DFT results

Q: What does DFT-r2SCAN give for gallium tantalate (GaTaO4) in Cmmm (600 K)?
A: The median free path (heat carriers) is 9.2 nm, the median speed (heat carriers) is 3.7 km/s and the median lifetime (heat carriers) is 2.3 ps.

Q: What does r2SCAN+U give for manganese gallate (MnGa2O4) in I-4 (300 K)?
A: The median free path (heat carriers) is 75 nm, the median speed (heat carriers) is 2.9 km/s and the median lifetime (heat carriers) is 22 ps.

Task: estimate the DFT-r2SCAN result for NaBa3TaO6 in R-3c (300 K).
Answer: median free path (heat carriers) 36 nm, median speed (heat carriers) 2.4 km/s and median lifetime (heat carriers) 13 ps

Task: estimate the DFT-r2SCAN result for LiGaGeO4 in R-3 (300 K).
Answer: median free path (heat carriers) 81 nm, median speed (heat carriers) 2.8 km/s and median lifetime (heat carriers) 25 ps

Q: What does r2SCAN+U give for rutile cobalt fluoride (600 K)?
A: The median free path (heat carriers) is 6.5 nm, the median speed (heat carriers) is 2.9 km/s and the median lifetime (heat carriers) is 2.0 ps.

Task: estimate the DFT-r2SCAN result for CdBeSe2 in Cm (300 K).
Answer: median free path (heat carriers) 120 nm, median speed (heat carriers) 2.1 km/s and median lifetime (heat carriers) 54 ps

Q: What does DFT-r2SCAN give for alpha-Zr2N2S (600 K)?
A: The median free path (heat carriers) is 12 nm, the median speed (heat carriers) is 3.3 km/s and the median lifetime (heat carriers) is 4.0 ps.

Task: estimate the r2SCAN+U+rVV10 result for vanadyl molybdate (VMoO5) in P4/n (300 K).
Answer: median free path (heat carriers) 26 nm, median speed (heat carriers) 2.8 km/s and median lifetime (heat carriers) 9.2 ps